Computed values

Q: What does rev-vdW-DF2 give for the reaction Al(CH3CH(CH2)CH3)2(Cp)* → Al(CH3CH(CH2)CH3)(Cp)* + CH3CH(CH2)CH3* on Al-terminated γ-TiAl(110) (remark: this method missed its lab check; the saddle has no imaginary mode on a rigid slab)?
A: The activation energy from the adsorbed reactant is 0.02 eV and the energy of the activated complex relative to the reactant in the gas phase is -0.87 eV.

Q: What does RPBE give for normal Si-O bond near the interface of a-La2O3 on a-SiO2 (2.7 Å into the amorphous SiO2 from interface 1, total charge 0, reaction: Si-O + a free H atom → Si• + H-O) (remark: one path at one site in one model; an end point may not be fully relaxed; may include a change elsewhere in the stack; more than one step, with one saddle converged; no saddle lies above both ends; not checked against measurements)?
A: The reverse reaction barrier is 0.40 eV.

Q: What does B2GP-PLYP-D3(BJ)//ωB97X-D3(BJ) give for the gas-phase dissociation Ta(NtBu)F2 → TaF2 + NtBu (remark: not checked against measurements; a ground state's spin is unsure)?
A: The bond strength (BDE, 0 K) is 6.25 eV.

Q: What does HSE06 on r2SCAN geometries give for an O atom (bonded to 2 In and 1 Ga at 1.92 to 2.14 Å) in amorphous In-Ga oxide (In:Ga = 1:2) (defect-free, quenched sample 2) (remark: such values missed their lab check; a learned potential made the glass)?
A: The ¹⁷O quadrupole coupling constant (C_Q) is 5.85 MHz.

Q: What does r2SCAN+rVV10 on r2SCAN geometries give for an extra Ru atom in organosilicate glass (SiCOH) with one methyl group to three Si (charge state +1, E_F at midgap, averaged over the lowest-energy site of each cell) (remark: not checked against measurements; the glass is a bond-switching model)?
A: The solution energy referenced to bulk Ru is 4.86 eV and the solution energy with a gas-phase Ru atom as reference is -1.81 eV.

Task: estimate the RPBE on rescaled r2SCAN geometries result for an unsupported Ø 1 nm nanowire with [110] axial orientation, made of Al (Fm-3m) (14 atoms per unit cell, T = 300 K, transport along the wire axis) (remark: not checked against measurements).
Answer: ballistic conductance G with a rigid -0.2 eV shift of the Fermi level 16.7 G₀, ballistic conductance G with a rigid -0.1 eV shift of the Fermi level 16.9 G₀, ballistic conductance G with a rigid +0.1 eV shift of the Fermi level 16.5 G₀ and ballistic conductance G with a rigid +0.2 eV shift of the Fermi level 17.9 G₀

Q: What does optB88-vdW//rev-vdW-DF2 give for Al(CH3)Cl2* → AlCl2* + CH3* on Al/Rh-terminated RhAl(110) (remark: the same calculation in rev-vdW-DF2 missed its lab check)?
A: The activation energy from the adsorbed reactant is 0.30 eV and the energy of the activated complex relative to the reactant in the gas phase is -1.50 eV.

Task: estimate the ωB97M-V//ωB97X-D3(BJ) result for the reaction SiH3(NCO)⁺(g) → SiH2(NCO)⁺(g) + H(g) (remark: not checked against measurements).
Answer: dissociation energy at 0 K 0.60 eV

Task: estimate the PBEsol ΔSCF on r2SCAN+rVV10 geometries result for an O atom (in a molecule with no bond to the surface; bonded to C and Hf; accepting an H bond from O) of intact adsorbed Hf(MeCp)2Me(OMe) on α-cristobalite SiO2(101) with 4.9 single silanols per nm² (coverage 0.61 per nm²) (remark: its lab check passed, but had no case like this).
Answer: O 1s XPS peak position on a binding-energy scale zeroed at the adsorbate-free surface's vacuum level and calibrated with one measured line 536.97 eV and O 1s BE shift from the substrate signal -0.97 eV

Q: What does HSE06-D3(BJ)//r2SCAN+rVV10 with a CCSD(T) cluster correction give for the reaction CH3* + H* → CH4(g) (recombinative desorption) at the two atoms of one dimer (Si-CH3 and Si-H) on hydrogen-passivated (2×1) reconstruction of the silicon (001) surface, outside the reaction site (surface cell area 2.36 nm²) (remark: r2SCAN+rVV10 missed its lab check on barriers)?
A: The E_act is 3.15 eV and the reverse barrier from the adsorbed products is 1.34 eV.

Q: What does DD-r2SCAN + one-dimensional multiphonon theory with HSE06 coupling give for V_O in monoclinic HfO2 (oxygen site having 4 hafnium neighbours, mean distance 2.20 Å, excess of spin-up over spin-down worth 1 μB at charge -1 and 2 μB at charge -2) (remark: the spin is unsure; from an extrapolated curve; such values missed their lab check badly, and real capture can be far faster)?
A: The electron capture cross section by direct multiphonon emission at 300 K for the defect in charge state -1 is 4.8e-16 cm².

Q: What does RPBE ΔSCF on r2SCAN+rVV10 geometries give for a surface Rh atom (bonded to 9 Rh, and to N and Si of the adsorbate; 0.1 Å above the adsorbate-free surface's top heavy atom) beside reacted SiH(NMe2)3 (split into C6H18N3Si (on Rh) and H (on Rh)) on Rh(111) (clean surface) (areal coverage of 1.01 per square nanometer) (remark: its lab check passed, but had no case like this; other products may be lower)?
A: The rhodium 3d5/2 electron binding energy below the Fermi level after calibration against a single experimental peak is 307.18 eV and the Rh 3d5/2 BE shift from the substrate signal is -0.04 eV.

Task: estimate the HISS + one-dimensional multiphonon theory with HSE06 coupling result for W_Ga in monoclinic Ga2O3 (gallium site having 6 oxygen neighbours, mean distance 2.00 Å, excess of spin-up over spin-down worth 2 μB at charge +1 and 3 μB at charge 0) (remark: the carrier changes its orbital on the way; other routes probably dominate; such values missed their lab check badly, and real capture can be far faster).
Answer: electron capture cross section by direct multiphonon emission at 300 K for the defect in charge state +1 6.5e-14 cm²

Q: What does r2SCAN give for the 30-degree Shockley partial in AlAs (F-43m) (Burgers vector 1/6⟨112⟩, line along ⟨110⟩, glide plane (111), core structure: glide set, with its core atoms paired along the line, dipole array with cores 19 Å apart) (remark: not checked against measurements)?
A: The mean core energy of the Al and As cores for a core radius of one Burgers vector is 0.184 eV/Å, the total energy per unit length of dislocation line, E_core + E_el + E_SF, Al/As core average is 0.419 eV/Å, the prelogarithmic factor Kb²/4π is 0.124 eV/Å and the ΔV/L, averaged over the Al and As cores is 1.3 Å³/Å.

Q: What does HSE06 ΔSCF on r2SCAN geometries give for a Zn atom (with a share of the trapped electrons; neighbours O at 1.96, 2.07 and 2.09 Å; nearest metal In at 2.61 Å; 3.09 Å from the defect) at interstitial H (charge -1; as a hydroxyl; nearest metals In at 2.7 Å, In at 2.7 Å, In at 2.9 Å, In at 3.1 Å and Zn at 3.1 Å) in amorphous In-Zn oxide (In:Zn = 1:1) (remark: not checked against measurements; a learned potential made the glass; it may ionize in a larger cell; metals trap two of the electrons, and in HSE06 such forms are almost never as stable as charge +1; includes a lasting rearrangement of the glass; without the cell's charged background, about 0.2 eV higher per unit of positive charge)?
A: The Zn 2p core-level binding energy shift relative to the Zn average in the defect-free film is 0.09 eV.

Task: estimate the RPBE on r2SCAN+rVV10 geometries result for 1T-HfSe2 monolayer, free-standing, with adjacent upper-face and lower-face Se vacancies at minimum separation and one Cr atom (remark: not checked against measurements; the empty opening is metastable; assumes that the spin changes freely).
Answer: out-of-plane migration barrier through the layer from the landing site 1.17 eV

Task: estimate the harmonic transition-state theory on RPBE//rev-vdW-DF2 result for the reaction Al(CH3CH(CH2)CH3)3* → Al(CH3CH(CH2)CH3)2* + CH3CH(CH2)CH3* on Al/Ir-terminated IrAl(110) (remark: no saddle, as the path falls straight to the products; the reactant is unbound in this method, so this means little).
Answer: log10 k_fwd (s⁻¹) at 200 °C 13.0, log10 k_fwd (s⁻¹) at 300 °C 13.1 and log10 k_fwd (s⁻¹) at 400 °C 13.1

Task: estimate the r2SCAN+rVV10 result for Ta_Al at the 180° (10-10) domain wall in wurtzite AlN (IDB* zigzag wall, q = +2, 93 Å² of wall per defect).
Answer: d_min(Ta) at the lowest-energy domain-wall site 1.92 Å, Q_B(Ta), lowest-energy site at the wall 2.55 e, minimum Ta bond length in the lower-energy domain 1.93 Å and q_Bader(Ta) in the preferred domain 2.54 e

Task: estimate the r2SCAN with HSE06 band edges result for P_i in c-In2O3 (Δμ_i = 0 for all elements, relative to the elemental phases) (remark: a lower state may be missing; an unsure finite-size correction; not checked against measurements).
Answer: midgap formation energy -2.70 eV and stable charge state q at midgap E_F 5 e

Q: What does r2SCAN-D4//ωB97X-D3(BJ) give for the process e⁻ + AlH2(NiPr2) → AlH2⁻ + NiPr2 (DEA, gas phase) (remark: not checked against measurements)?
A: The thermochemical reaction threshold ΔE(0 K) is 2.74 eV.

Task: estimate the B2GP-PLYP-D3(BJ)//ωB97X-D3(BJ) result for ion-pair production in the gas phase (e + SeHF → SeH⁺ + F⁻ + e) (remark: not checked against measurements).
Answer: thermochemical reaction threshold ΔE(0 K) 9.56 eV

Task: estimate the LDA on r2SCAN+rVV10 geometries result for a free-standing (101) slab of monoclinic (P21/c) Hf0.5Zr0.5O2 with 7 cation layers (alternating Hf and Zr planes, bare surfaces) (remark: not checked against measurements).
Answer: surface energy (mean of both faces) 1.9 J/m^2, energy measured from that of the bulk P21/c monoclinic structure 710.0 meV per cation and absolute vacuum-level difference between the two surfaces 0.01 eV

Task: estimate the PBEsol ΔSCF on r2SCAN+rVV10 geometries result for a surface W atom (bonded to 10 W, and to C and Ru of the adsorbate; 0.1 Å above the adsorbate-free surface's top heavy atom; one of 2 alike) beside intact adsorbed (2,4-dimethylpentadienyl)(ethylcyclopentadienyl)ruthenium on W(110) (clean surface) (areal coverage of 0.88 per square nanometer) (remark: its lab check passed, but had no case like this; partly dissociated, with a bond stretched by over 18%).
Answer: tungsten 4f7/2 electron binding energy below the Fermi level after calibration against a single experimental peak 31.37 eV and W 4f7/2 BE shift from the substrate signal -0.02 eV

Task: estimate the scalar-relativistic ωB97M-V result for the isolated neutral S–Cr diatomic system (lowest-energy state found, zero impact parameter, as a function of c.m. collision energy) (remark: not checked against measurements).
Answer: closest-approach distance at 1 eV 1.602 Å, closest-approach distance at 3 eV 1.526 Å, closest-approach distance at 10 eV 1.371 Å, closest-approach distance at 30 eV 1.166 Å, closest-approach distance at 100 eV 0.908 Å and closest-approach distance at 300 eV 0.693 Å